First-principles data

1. HfZrTiN$_{3}$ (Imm2): PET-MAD-S 1.6 (machine-learned potential) Hill shear modulus 136.3 GPa, Young's modulus E in the Hill approximation 340.1 GPa, VRH Poisson's ratio 0.247, polycrystalline longitudinal sound velocity 6.754 km/s, v$_{t}$ (polycrystal) 3.914 km/s, θ$_{D}$ from the mean sound velocity 578.4 K
2. In$_{3}$GaSbP$_{3}$ (R3m): PET-MAD-S 1.6 (machine-learned potential) Hill shear modulus 30.50 GPa, Young's modulus E in the Hill approximation 78.37 GPa, highest Γ-point phonon frequency of the simulation cell 308.6 1/cm, mixing enthalpy with respect to P$\bar{4}$3m In$_{3}$GaP$_{4}$ and P$\bar{4}$3m In$_{3}$GaSb$_{4}$ 50.23 meV atom⁻¹, VRH Poisson's ratio 0.285, theoretical Vickers hardness (H$_{v}$, empirical model) 4.606 GPa
3. Be$_{2}$Al$_{3}$GaO$_{8}$ (Pm): MACE-MPA-0 (machine-learned potential) Hill shear modulus 63.27 GPa, Young's modulus E in the Hill approximation 166.7 GPa, highest Γ-point phonon frequency of the simulation cell 857.4 1/cm, mixing enthalpy with respect to P21/m BeGa$_{2}$O$_{4}$ and P21/m BeAl$_{2}$O$_{4}$ 6.332 meV atom⁻¹, VRH Poisson's ratio 0.317, polycrystalline longitudinal sound velocity 8.553 km/s
4. In$_{3}$Ga$_{2}$Al$_{3}$P$_{3}$N$_{5}$ (Cm): PET-OMat-S (machine-learned potential) Hill shear modulus 54.08 GPa, Young's modulus E in the Hill approximation 138.6 GPa, highest Γ-point phonon frequency of the simulation cell 646.9 1/cm, mixing enthalpy with respect to Cm In$_{3}$Ga$_{2}$Al$_{3}$P$_{8}$ and Cm In$_{3}$Ga$_{2}$Al$_{3}$N$_{8}$ 200.9 meV atom⁻¹, VRH Poisson's ratio 0.282, theoretical Vickers hardness (H$_{v}$, empirical model) 8.167 GPa
5. CoPdNi (P3m1): PET-OMat-S (machine-learned potential) Hill shear modulus 81.46 GPa, Young's modulus E in the Hill approximation 212.7 GPa, elastic stiffness constant C$_{11}$ 315.2 GPa, elastic stiffness constant C$_{12}$ 132.5 GPa, elastic stiffness constant C$_{13}$ 102.9 GPa, elastic stiffness constant C$_{33}$ 333.8 GPa
6. ZrTaC$_{2}$ (P4/mmm): PET-OMAD-S (machine-learned potential) Hill shear modulus 161.9 GPa, Young's modulus E in the Hill approximation 402.7 GPa, mixing enthalpy with respect to Fm$\bar{3}$m TaC and Fm$\bar{3}$m ZrC -39.68 meV atom⁻¹, VRH Poisson's ratio 0.244, polycrystalline longitudinal sound velocity 6.743 km/s, v$_{t}$ (polycrystal) 3.925 km/s
7. MnZn3S4 (Pm-3m): PET-OMat-S (machine-learned potential) Hill shear modulus 39.65 GPa, Young's modulus E in the Hill approximation 102.4 GPa, highest Γ-point phonon frequency of the simulation cell 259.4 1/cm, mixing enthalpy with respect to Fm$\bar{3}$m MnS and Fm$\bar{3}$m ZnS -10.18 meV atom⁻¹, VRH Poisson's ratio 0.291, polycrystalline longitudinal sound velocity 5.351 km/s
8. MgAl$_{3}$B$_{8}$ (P6/mmm): PET-MAD-S 1.6 (machine-learned potential) Hill shear modulus 123.0 GPa, Young's modulus E in the Hill approximation 298.0 GPa, elastic stiffness constant C$_{11}$ 501.3 GPa, elastic stiffness constant C$_{12}$ 111.5 GPa, elastic stiffness constant C$_{13}$ -2.93 GPa, elastic stiffness constant C$_{33}$ 377.7 GPa
9. ZnSiO3 (C2/m): MACE-MPA-0 (machine-learned potential) Hill shear modulus 53.56 GPa, Young's modulus E in the Hill approximation 145.0 GPa, highest Γ-point phonon frequency of the simulation cell 868.5 1/cm
10. TaNbP$_{2}$O$_{10}$ (P4mm): WC Hill shear modulus 70.05 GPa, Young's modulus E in the Hill approximation 180.8 GPa, highest Γ-point phonon frequency of the simulation cell 1157 1/cm, mixing enthalpy with respect to P4/nmm TaPO$_{5}$ and P4/nmm NbPO$_{5}$ 0.566 meV atom⁻¹, VRH Poisson's ratio 0.290, polycrystalline longitudinal sound velocity 6.927 km/s
11. ZnGeAsP (I2$_{1}$2$_{1}$2$_{1}$): PET-MAD-S 1.6 (machine-learned potential) Hill shear modulus 42.91 GPa, Young's modulus E in the Hill approximation 106.9 GPa, VRH Poisson's ratio 0.245, polycrystalline longitudinal sound velocity 5.167 km/s, v$_{t}$ (polycrystal) 3.001 km/s, θ$_{D}$ from the mean sound velocity 357.9 K
12. L12 Pd$_{3}$Au: PBEsol Hill shear modulus 52.82 GPa, Young's modulus E in the Hill approximation 145.5 GPa, VRH Poisson's ratio 0.378, polycrystalline longitudinal sound velocity 4.350 km/s, v$_{t}$ (polycrystal) 1.929 km/s, θ$_{D}$ from the mean sound velocity 262.3 K
13. Na2ClF (P4/mmm): optB88-vdW Hill shear modulus 21.44 GPa, Young's modulus E in the Hill approximation 53.10 GPa, VRH Poisson's ratio 0.238, polycrystalline longitudinal sound velocity 5.225 km/s, v$_{t}$ (polycrystal) 3.063 km/s, θ$_{D}$ from the mean sound velocity 384.1 K
14. RhCo2 (P-3m1): SevenNet-0 (machine-learned potential) Hill shear modulus 68.75 GPa, Young's modulus E in the Hill approximation 189.2 GPa, elastic stiffness constant C$_{11}$ 380.8 GPa, elastic stiffness constant C$_{12}$ 258.2 GPa, elastic stiffness constant C$_{13}$ 164.3 GPa, elastic stiffness constant C$_{33}$ 364.7 GPa
15. Fe$_{3}$CoPtNi (Amm2): EAM (force field) Hill shear modulus 39.75 GPa, Young's modulus E in the Hill approximation 110.1 GPa, VRH Poisson's ratio 0.384, polycrystalline longitudinal sound velocity 4.299 km/s, v$_{t}$ (polycrystal) 1.863 km/s, θ$_{D}$ from the mean sound velocity 276.8 K
16. CdZn$_{3}$S$_{2}$Se$_{2}$ (P3m1): PBE Hill shear modulus 24.59 GPa, Young's modulus E in the Hill approximation 64.64 GPa, elastic stiffness constant C$_{11}$ 91.46 GPa, elastic stiffness constant C$_{12}$ 43.60 GPa